| compound | space group | method | energy offset between the first and second valence bands [eV] |
|---|---|---|---|
| CdH2SCl2 | Cmc21 | r2SCAN+rVV10 | 0.03 |
| BaAg2GeS4 | I222 | r²SCAN | 1.53 |
| CsNdS4 | P4/nbm | r2SCAN+rVV10 | 0.70 |
| Cs3Sn2I2Br5 | I4/mmm | r2SCAN+rVV10 | 0.38 |